compound & system & lab value & theory & E_vac − E_VBM [eV] \\
\hline
B1 zinc oxide & (0 0 1) facet, film 10.7 angstroms in thickness & ZnO (P63mc): ionisation energy = 7.3 eV (n-type, photoelectric emission) & HSE06@PBE & 6.50 \\